At the PET-OMat-S (machine-learned potential) level, In2Ni6SbSn (P-6m2) shows a formation energy of -0.12 eV/atom.

According to DFT-HSE06, RhSbO4 (I41md) has a calculated largest energy gap near the Fermi level of 1.984 eV and a calculated electronic gap between occupied and empty levels of 1.984 eV.

According to DFT-r2SCAN, the (101) surface of VPd5Cu4 (P4/mmm) (11.8 Å film) has a vacuum work function of 4.54 eV.

At the TASK level, the point defect As_Sb in Ca2MnO6Sb (C2/m) (1 out of 4) (remark: not the ground state) shows a total magnetization of the cell of 16 μ_B and a maximum site-projected spin moment of 3.845 μ_B.